Q: What does LDA give for a neutral sulfur-on-arsenic antisite defect in NpAsS (P4/nmm, no. 129) (calculated in a cell of 24 atoms) (remark: doubtful)?
A: The net spin moment of the cell is 28.25 μB.

Q: What does r²SCAN give for the (112̄0) surface plane of Sc₄RhInGa₂ (R3̄m, no. 166) (7.1 Å thick film)?
A: The work function is 4.0 eV.

Q: What does PBEsol give for the (100) surface of HfTiV2O8 (Cmmm) (9.7 Å film)?
A: The density of states within about 0.2 eV of the Fermi level is 0.292 states/eV per atom, the spin polarisation near the Fermi level is 96.08 % and the largest spin moment on one atom is 0.908 μB.

Q: What does r2SCAN+D3(BJ)+SOC give for bismuth replacing copper in güggenite (MgCu₂O₃) (with 25% bismuth)?
A: The density of states within about 0.4 eV of the Fermi level is 0.347 states/eV per atom.